First-principles data

tetragonal CoPtCu2 intermetallic [P4mm] | EAM (force field) | elastic constant C44 83.80 GPa | Poisson's ratio (Hill average) 0.348 | longitudinal speed of sound in a polycrystal 4.083 km/s | transverse speed of sound in a polycrystal 1.974 km/s | elastic Debye temperature 287.4 K
cubic tin silicide (SnSi7) [P-43m], +1% biaxial (001) strain at constant perpendicular cell length | GW (G₀W₀@PBEsol) | calculated band gap 0.58 eV
monoclinic Rh2NiCu2Al5 intermetallic [C2/m] | PBEsol | density of states within about 0.2 eV of the Fermi level 0.311 states/eV per atom
Sb2SeTe2, sheet, uniaxial strain εxx = -0.5%, x ∥ shortest lattice vector | PBEsol (remark: doubtful) | ionization potential 5.45 eV
B1 InAs | LDA | density of states within about 0.2 eV of the Fermi level 0.554 states/eV per atom | mean Fermi velocity 8.666 10⁵ m/s
cubic Rb3Bi [Fm-3m], uniaxially strained by -0.8% along [110] | PET-OMAD-S (machine-learned potential) | energy relative to the unstrained cell -0.438 meV/atom | uniaxial stress, positive in tension 0.066 GPa
monoclinic MoCrC2Se2 [P2/m] | PBE | density of states within about 0.2 eV of the Fermi level 0.460 states/eV per atom
SnSi2O6 [C2], at 9 GPa | PBE0 | calculated band gap 5.88 eV
orthorhombic cadmium antimonide (CdSb) [Pmmm] | PET-OMat-S (machine-learned potential) (remark: doubtful: it relaxed to a cell whose proportions differ from the given one's by over 8%) | energy of formation 0.11 eV per atom [lab value: CdSb (Pbca): formation enthalpy -14.4 kJ/mol, or -0.0746 eV/atom (298 K)]
YScGaN3 [Imm2] | PBE (remark: doubtful: it includes the strain energy of another functional's geometry) | energy of formation -1.15 eV per atom
tetragonal Ru2PtAgAl intermetallic [I4mm], +4.5% [110] uniaxial strain, lateral dimensions fixed | MACE-MPA-0 (machine-learned potential) | energy relative to the unstrained cell 22.08 meV/atom | uniaxial stress, positive in tension 10.04 GPa
monoclinic CsBSe3 [P21/c] | PBEsol (remark: doubtful: the differences between the cells may be largely numerical noise or rounding) | mean electron mass 1.07 electron masses
SnGe7 [Pmm2] | AM05 (remark: doubtful) | density of states within about 0.2 eV of the Fermi level 0.033 states/eV per atom
Cu3Au-type ScPt3, lattice parameters set to TiPt3 values | LDA | density of states within about 0.2 eV of the Fermi level 0.669 states/eV per atom | mean Fermi velocity 3.962 10⁵ m/s
monoclinic MoFeNi intermetallic [P21/m] | PBE | largest spin moment on one atom 1.810 μB
δ3-MoN, uniaxially strained by -2% along [0001] | MACE-MPA-0 (machine-learned potential) | energy relative to the unstrained cell 7.290 meV/atom | uniaxial stress, positive in tension -11.43 GPa
monoclinic gallium indium nitride (GaInN2) [Cm] | r2SCAN (remark: doubtful: it includes the strain energy of another functional's geometry) | energy of formation -0.30 eV per atom
trigonal RbAgGeF6 [P3m1], uniaxially strained by +1.6% along [0001] | r2SCAN | calculated smallest direct gap 3.487 eV
VMoN2 [P3m1], on the lattice of NbMoN2 | AM05 | density of states within about 0.2 eV of the Fermi level 0.476 states/eV per atom
monoclinic potassium barium tin oxide (K2BaSnO4) [C2/m], +3.6% biaxial (100) strain at constant perpendicular cell length | HSE06@PBE | calculated band gap 3.02 eV
wurtzite-derived ZnSiN2, +0.5% equibiaxial strain in (001) | PBEsol | hole mass (harmonic mean over directions) 1.155 m_e | energy relative to the unstrained cell 0.556 meV/atom | mean in-plane stress, positive in tension 2.256 GPa
trigonal gallium aluminum arsenide (Ga2AlAs3) [P3m1] | rSCAN | calculated smallest direct gap 0.884 eV
hexagonal close-packed Sn, pressure: 1.5 GPa | LDA | calculated band gap 0.00 eV [lab value: Sn (α (gray tin)) at ambient pressure: band gap 0.0 eV]
monoclinic indium copper oxide (InCu7O4) [P2/m], -1.5% equibiaxial strain in (100) | PBE | energy relative to the unstrained cell 1.078 meV/atom | mean in-plane stress, positive in tension -0.747 GPa